First-principles data

CF₂ on the bare nickel (111) surface, 1.20 intact molecules per nm² by vdW-DF2 → shortest adsorbate–surface C–Ni distance 1.94 Å
HCHO on an initially clean (110) surface of NiAl, 1.08 intact molecules per nm² by r2SCAN+rVV10 → shortest adsorbate–surface C–Ni distance 1.93 Å, shortest adsorbate–surface O–Al distance 1.91 Å, largest adsorption-induced change in C-O bond length 0.262 Å, largest adsorption-induced change in C-H bond length -0.020 Å